DFT results

O3 Sc1 Sr1 [#221] | DFT-PBEsol | density of states N(E) averaged over approximately E_F ± 0.2 eV: 0.956 states/eV per atom
Cd1 Se1 Sn1 Te1 [#156] | rVV10 | C11: 41.48 GPa | C12: 22.67 GPa | C13: 15.02 GPa | C33: 43.39 GPa | C44: -0.88 GPa
Pb3Ti2O5F4 [I4/mmm] | DFT-PBEsol | volume: 12.7 A^3/atom
Nb5 W4 [#164] | PET-MAD-S 1.6 (machine-learned potential) | incompressibility: 158 GPa
Cu1 In4 La2 Pd3 [#115] | vdW-DF-cx (remark: doubtful: it includes the strain energy of another functional's geometry) | ΔH_f: -0.51 eV per atom
B6PAs3Sb2 [P3m1] | DFT-PBEsol | C33: 314.8 GPa | C44: 99.26 GPa | polycrystalline Poisson's ratio ν (Hill average): 0.168 | empirical Vickers hardness estimate: 16.55 GPa | polycrystalline longitudinal sound velocity: 7.195 km s⁻¹ | transverse wave speed c_T in a polycrystalline solid: 4.543 km s⁻¹
Co1 Ni1 Pd2 [#187] | DFT-PBEsol | net magnetic moment μ: 0.82 Bohr magnetons per atom
Ni3Co [P63/mmc] | PBEsol+SOC | net magnetic moment μ: 0.90 Bohr magnetons per atom [observed: Co0.25Ni0.75 (alloy, fcc, Fm-3m): saturation moment per atom = 0.876 μB (298 K)]